Simulation summary

a substitutional Pt impurity at a lattice site 2.5 Å beneath the (110) surface of Cu was studied in BEEF-vdW on rescaled rev-vdW-DF2 geometries (remark: the same calculation in rev-vdW-DF2 missed its lab check on pure metals; run without spin, though it may be magnetic), where its E_f(Pt_Cu) with respect to solid Pt and Cu equals -0.44 eV and its segregation energy relative to the equivalent site 3.7 Å below the surface (negative if this site is favored) equals 0.16 eV.
Within RPBE on rescaled rev-vdW-DF2 geometries, Zn in place of one Ir atom in the top plane of the Ir(111) surface (remark: the same calculation in rev-vdW-DF2 missed its lab check on pure metals) is found to have an E_f(Zn_Ir) with respect to solid Zn and Ir of -0.71 eV and a segregation energy relative to the equivalent site 4.4 Å below the surface (negative if this site is favored) of -0.86 eV.
sulfur replacing one host atom in the outermost plane of the molybdenum (110) surface (S displaced from the lattice site after relaxation) was studied in rev-vdW-DF2 (remark: this method missed its lab check on pure metals), where its E_f(S_Mo) referenced to H₂S(g) − H₂(g) and solid Mo equals -1.76 eV and its segregation energy relative to the equivalent site 4.4 Å below the surface (negative if this site is favored) equals -2.68 eV.
Within rev-vdW-DF2, boron incorporated at one Si lattice site 4.2 Å beneath the TaSi₂(101̄2) surface (Si-terminated) (remark: this method missed its lab check on pure metals) is found to have a ΔE_sub (B from BH₃(g) − 3/2 H₂(g), Si to Si(s)) of 0.41 eV.
Within r²SCAN+rVV10 on rescaled rev-vdW-DF2 geometries, In in place of one Cu atom 1.0 Å below the Al-terminated θ-CuAl2(001) surface (In relaxes off the site) (remark: the same calculation in rev-vdW-DF2 missed its lab check on pure metals) is found to have a ΔE_sub (In from InH₃(g) − 3/2 H₂(g), Cu to Cu(s)) of -1.20 eV and a segregation energy relative to the equivalent site 3.5 Å below the surface (negative if this site is favored) of -1.32 eV.
Al in place of one Si atom 0.6 Å below the Si-terminated hexagonal MoSi2(10-11) surface was studied in RPBE on rescaled rev-vdW-DF2 geometries (remark: the same calculation in rev-vdW-DF2 missed its lab check on pure metals), where its E_f(Al_Si) with respect to solid Al and Si equals -0.02 eV and its segregation energy relative to the equivalent site 4.5 Å below the surface (negative if this site is favored) equals -0.11 eV.
Within BEEF-vdW on rescaled rev-vdW-DF2 geometries, N_Si in NiSi₂(111) (Si-terminated, top-plane site) (N displaced from the lattice site after relaxation) (remark: the same calculation in rev-vdW-DF2 missed its lab check on pure metals) is found to have a ΔE_sub (N from NH₃(g) − 3/2 H₂(g), Si to Si(s)) of 2.70 eV and a segregation energy relative to the equivalent site 4.6 Å below the surface (negative if this site is favored) of -0.26 eV.
Within RPBE on r²SCAN geometries, Ir on Ru's site in amorphous Ru50Zr50 (mean over sites) (remark: not checked against measurements; a learned potential made the glass) is found to have a formation energy of the substitutional atom, bulk Ir and Ru references of -0.88 eV.
Within rev-vdW-DF2, Ga incorporated at one Si lattice site in the surface plane of NiSi(111) with mixed Ni–Si termination (indexed with b < a < c) (remark: this method missed its lab check on pure metals) is found to have a ΔE_sub (Ga from GaH₃(g) − 3/2 H₂(g), Si to Si(s)) of -1.61 eV and a segregation energy relative to the equivalent site 4.9 Å below the surface (negative if this site is favored) of -0.38 eV.
substitutional Ag on one Si site 4.4 Å below the Si-terminated (112) surface of tetragonal WSi₂ was studied in BEEF-vdW on rescaled rev-vdW-DF2 geometries (remark: the same calculation in rev-vdW-DF2 missed its lab check on pure metals), where its E_f(Ag_Si) with respect to solid Ag and Si equals 3.16 eV.
Within RPBE on rescaled rev-vdW-DF2 geometries, Si in place of one Ru atom 2.2 Å below the Ru/Si-terminated CsCl-type RuSi(110) surface (remark: the same calculation in rev-vdW-DF2 missed its lab check on pure metals; metastable, as a structure with a displaced host atom lies lower) is found to have an E_f(Si_Ru) with respect to solid Si and Ru of 2.48 eV and a segregation energy relative to the equivalent site 4.2 Å below the surface (negative if this site is favored) of -0.87 eV.
Within BEEF-vdW on rescaled rev-vdW-DF2 geometries, Pt substituting for one Si atom in the topmost atomic layer of Si-terminated C54 TiSi₂(111) (a < b < c setting) (remark: the same calculation in rev-vdW-DF2 missed its lab check on pure metals; the clean surface is partly reconstructed; metastable, as the impurity lies lower away from the site) is found to have an E_f(Pt_Si) with respect to solid Pt and Si of 0.15 eV and a segregation energy relative to the equivalent site 4.4 Å below the surface (negative if this site is favored) of -0.28 eV.
Rh on W's site in amorphous Ni55W45 (mean over sites) was studied in r²SCAN (remark: not checked against measurements; a learned potential made the glass; only 1 site gave a value), where its formation energy of the substitutional atom, bulk Rh and W references equals -0.05 eV.
tin replacing one host atom in the outermost plane of the rhodium (111) surface was studied in r²SCAN+rVV10 on rescaled rev-vdW-DF2 geometries (remark: the same calculation in rev-vdW-DF2 missed its lab check on pure metals; the slab may have a lower magnetic state), where its substitution energy referenced to solid α-Sn and solid Rh equals -2.09 eV and its segregation energy relative to the equivalent site 4.3 Å below the surface (negative if this site is favored) equals -1.55 eV.
Mo substituting for Ni in amorphous Ni₅₅W₄₅ (average over sites) was studied in RPBE on r²SCAN geometries (remark: not checked against measurements; a learned potential made the glass), where its formation energy of the substitutional atom, bulk Mo and Ni references equals 0.53 eV.
a single O-for-Nb substitution 3.3 Å under the terminating Si plane of NbSi₂(101̄2) (O displaced from the lattice site after relaxation) was studied in RPBE on rescaled rev-vdW-DF2 geometries (remark: the same calculation in rev-vdW-DF2 missed its lab check on pure metals), where its E_f(O_Nb) referenced to H₂O(g) − H₂(g) and solid Nb equals 4.10 eV and its segregation energy relative to the equivalent site 4.1 Å below the surface (negative if this site is favored) equals -0.40 eV.